Simulation summary

At the RPBE//r2SCAN+rVV10 level, the reaction O-SiMe3* + Ta(NMe2)5 → O-Ta(NMe2)4* + SiMe3(NMe2) (inhibitor's displacement; following O-H* + SiMe3(NMe2) → O-SiMe3* + HNMe2; the grafted Si is bonded to one O of the surface) on α-cristobalite SiO2(101) with 4.9 single silanols per nm² (1.63 nm² cell) (remark: not checked against measurements; a lower path may exist; the saddle covers only part of the step) shows an activation energy with respect to the adsorbed reactant of 2.66 eV, a ΔE‡ measured from the infinitely separated reactants of 3.28 eV, an Ea,rev (from adsorbed products) of 2.24 eV and an effective energy barrier including the desorption step (largest climb from any state to any later state) of 3.28 eV.
At the HSE06-D3(BJ)//r2SCAN+rVV10 level, the reaction Si2H5* + H* → SiH2* + SiH4(g) (elimination from an adsorbed fragment; the group's SiH3 leaves with the other site's H) at two bonded surface atoms (Ge-Si2H5 and Ge-H) on Ge(110) surface with its remaining dangling bonds terminated by H (surface cell area 1.36 nm²) (remark: not checked against measurements) shows a forward reaction barrier, Ea,fwd of 2.23 eV.